DFT results

crystal  space group  system  theory  volume [Å³/atom]
Al2Se5 (aluminum selenide)  C2/m, monoclinic  uniaxially strained by -2% along [010]  r2SCAN+D3(BJ)  24.7
O4PRb2Tl  Imm2, orthorhombic  -  MACE-MPA-0 (machine-learned potential)  20.0
SrCr2C2 (strontium chromium carbide)  I4/mmm, tetragonal  +0.5% isotropic strain within the (001) plane  r2SCAN+rVV10  14.4
Cd2Hg2ZnS5 (cadmium mercury zinc sulfide)  Cm, monoclinic  -  LDA  23.2